{"compound": "W", "space_group": "Pm-3n", "system": "B trapped at a vacancy, the lowest of the inequivalent W sites, B next to 8 W", "method": "RPBE on rescaled r2SCAN geometries", "remark": "not checked against measurements", "binding energy of interstitial boron to the vacancy excluding ZPE (positive for attraction) [eV]": 2.98, "energy released when the vacancy captures an interstitial B atom (positive if exothermic, with r²SCAN zero-point correction) [eV]": 3.03}
{"compound": "ZrN", "space_group": "Fm-3m", "system": "B trapped at a vacancy of Zr, B next to 3 N", "method": "r²SCAN", "remark": "not checked against measurements", "binding energy of interstitial boron to the vacancy excluding ZPE (positive for attraction) [eV]": 1.21, "ZPE-corrected binding energy of interstitial boron to the vacancy (positive for attraction) [eV]": 1.21}
{"compound": "Ta2AlC", "space_group": "P6_3/mmc", "system": "boron trapped by the aluminum vacancy, B with 4 Al and 6 Ta neighbors", "method": "RPBE on rescaled r2SCAN geometries", "remark": "not checked against measurements; the lowest interstitial has a host atom off its site, which may take a high barrier to reach; in the undisturbed crystal it would dissolve less, bind to vacancies more strongly and perhaps move faster", "binding energy of interstitial boron to the vacancy excluding ZPE (positive for attraction) [eV]": 1.17, "energy released when the vacancy captures an interstitial B atom (positive if exothermic, with r²SCAN zero-point correction) [eV]": 1.26}
{"compound": "V", "space_group": "Im-3m", "system": "B bound to a monovacancy, B at a site neighboring 14 V", "method": "r²SCAN", "remark": "not checked against measurements; run without spin, though r2SCAN would give the crystal moments", "binding energy of interstitial boron to the vacancy excluding ZPE (positive for attraction) [eV]": 2.31, "ZPE-corrected binding energy of interstitial boron to the vacancy (positive for attraction) [eV]": 2.38}
{"compound": "Ti2AlN", "space_group": "P63/mmc", "system": "B trapped at a vacancy of Al, B next to 6 Al and 6 Ti", "method": "PBEsol on rescaled r2SCAN geometries", "remark": "not checked against measurements", "binding energy of interstitial boron to the vacancy excluding ZPE (positive for attraction) [eV]": 1.96, "energy released when the vacancy captures an interstitial B atom (positive if exothermic, with r²SCAN zero-point correction) [eV]": 2.01}
{"compound": "VSi2", "space_group": "P6_222", "system": "boron trapped by the silicon vacancy, B with 5 Si and 5 V neighbors", "method": "r²SCAN", "remark": "not checked against measurements", "binding energy of interstitial boron to the vacancy excluding ZPE (positive for attraction) [eV]": 2.24, "ZPE-corrected binding energy of interstitial boron to the vacancy (positive for attraction) [eV]": 2.31}